Computed values

BaRhIrZn (space group R3m) by DFT-r2SCAN => electrons per atom (filled shells, Zn 3d) 10, band centre from the Fermi level (filled shells, Zn 3d) -7.44 eV
LaNi<sub>4</sub>Sn<sub>12</sub> (space group Im-3) by DFT-r2SCAN => electrons per atom (filled shells, La 5d) 2.3, band centre from the Fermi level (filled shells, La 5d) -2.55 eV, electrons per atom (filled shells, La 4f) 0.2, band centre from the Fermi level (filled shells, La 4f) -1.29 eV, electrons per atom (filled shells, Ni 3d) 8.9, band centre from the Fermi level (filled shells, Ni 3d) -2.09 eV
Li₂Pb₃CeSe₆ (space group C2/m, monoclinic) by r2SCAN+rVV10 => electrons per atom (filled shells, Pb 6s) 1.9, band centre from the valence band top (filled shells, Pb 6s) -7.13 eV, electrons per atom (filled shells, Pb 6p) 1.6, electrons per atom (filled shells, Ce 5d) 2.1, electrons per atom (filled shells, Ce 4f) 1.0, band centre from the valence band top (filled shells, Ce 4f) -1.04 eV
Rb<sub>2</sub>KInBr<sub>4</sub> (space group P2/m) by r2SCAN+rVV10 => electrons per atom (filled shells, Rb 4p) 6.0, band centre from the valence band top (filled shells, Rb 4p) -10.15 eV, electrons per atom (filled shells, K 3p) 6.0, band centre from the valence band top (filled shells, K 3p) -12.84 eV, electrons per atom (filled shells, In 5s) 1.9, band centre from the valence band top (filled shells, In 5s) -2.20 eV
BaAg2ZnF6 (space group P21/c) by DFT-r2SCAN => electrons per atom (filled shells, Ag 4d) 9.9, band centre from the valence band top (filled shells, Ag 4d) -0.93 eV, electrons per atom (filled shells, Ba 5p) 5.9, band centre from the valence band top (filled shells, Ba 5p) -10.73 eV, electrons per atom (filled shells, Zn 3d) 10, band centre from the valence band top (filled shells, Zn 3d) -3.77 eV
KCrF<sub>6</sub> (space group R-3) by r2SCAN+U => electrons per atom (filled shells, K 3p) 6.0, band centre from the valence band top (filled shells, K 3p) -10.00 eV, electrons per atom (filled shells, Cr 3d) 3.6, band centre from the valence band top (filled shells, Cr 3d) -4.47 eV, electrons per atom (filled shells, F 2p) 5.5, band centre from the valence band top (filled shells, F 2p) -2.87 eV
LaAuAs (space group P3m1) by DFT-r2SCAN => electrons per atom (filled shells, As 4s) 1.6, band centre from the Fermi level (filled shells, As 4s) -11.73 eV, electrons per atom (filled shells, As 4p) 3.8, band centre from the Fermi level (filled shells, As 4p) -3.68 eV
K<sub>3</sub>Ce<sub>2</sub>YS<sub>6</sub> (space group C2/m) by r2SCAN+rVV10 => electrons per atom (filled shells, S 3p) 4.9, band centre from the valence band top (filled shells, S 3p) -3.17 eV
Y3HfZr2N6 (space group C2/m) by DFT-r2SCAN => electrons per atom (filled shells, Y 4d) 1.6, band centre from the Fermi level (filled shells, Y 4d) -3.93 eV, electrons per atom (filled shells, Hf 5d) 2.1, band centre from the Fermi level (filled shells, Hf 5d) -4.54 eV, electrons per atom (filled shells, Zr 4d) 2.3, band centre from the Fermi level (filled shells, Zr 4d) -4.20 eV
Ag3CuCl4 (space group I-42m) by r2SCAN+rVV10 => electrons per atom (filled shells, Ag 4d) 9.9, band centre from the valence band top (filled shells, Ag 4d) -3.27 eV, electrons per atom (filled shells, Cu 3d) 9.8, band centre from the valence band top (filled shells, Cu 3d) -0.94 eV, electrons per atom (filled shells, Cl 3p) 5.6, band centre from the valence band top (filled shells, Cl 3p) -4.50 eV
YbRu<sub>2</sub>Si<sub>2</sub> (space group I4/mmm) by DFT-r2SCAN => electrons per atom (filled shells, Si 3p) 2.7, band centre from the Fermi level (filled shells, Si 3p) -3.52 eV
Ti<sub>8</sub>IrSn<sub>2</sub> (space group Immm) by DFT-r2SCAN => electrons per atom (filled shells, Sn 5p) 3.3, band centre from the Fermi level (filled shells, Sn 5p) -3.23 eV
K<sub>2</sub>SrCdSb<sub>2</sub> (space group Pmc2<sub>1</sub>) by r2SCAN+rVV10 => electrons per atom (filled shells, K 3p) 6.0, band centre from the valence band top (filled shells, K 3p) -14.99 eV, electrons per atom (filled shells, Cd 4d) 10, band centre from the valence band top (filled shells, Cd 4d) -8.75 eV, electrons per atom (filled shells, Sb 5s) 1.8, band centre from the valence band top (filled shells, Sb 5s) -8.42 eV
Sr3NAt3 (space group C2/m) by r2SCAN+rVV10 => electrons per atom (filled shells, N 2p) 4.9, band centre from the valence band top (filled shells, N 2p) -0.17 eV, electrons per atom (filled shells, At 6p) 5.7, band centre from the valence band top (filled shells, At 6p) -2.79 eV
CsBa₂US₅ (space group Immm, orthorhombic) by r2SCAN+rVV10 => electrons per atom (filled shells, Cs 5p) 6.0, band centre from the valence band top (filled shells, Cs 5p) -7.88 eV, electrons per atom (filled shells, Ba 5p) 6.0, band centre from the valence band top (filled shells, Ba 5p) -12.36 eV, electrons per atom (filled shells, U 6d) 2.8, electrons per atom (filled shells, U 5f) 2.8
C<sub>4</sub>H<sub>14</sub>CuK<sub>2</sub>N<sub>6</sub>O<sub>8</sub> (space group P2<sub>1</sub>/c) by r2SCAN+rVV10 => electrons per atom (filled shells, O 2p) 4.9, band centre from the valence band top (filled shells, O 2p) -4.78 eV, electrons per atom (filled shells, N 2p) 3.8, band centre from the valence band top (filled shells, N 2p) -5.16 eV, electrons per atom (filled shells, H 1s) 0.4, band centre from the valence band top (filled shells, H 1s) -8.40 eV